derived from AMSET without the carriers' screening of phonons (r2SCAN's bands fitted to HSE06's, with spin-orbit coupling), and from the phonons' Boltzmann equation (r2SCAN) run on chalcopyrite-type ZnSiP2 finished: peak figure of merit with holes at 600 K for the lattice scaled from 300 K = 0.184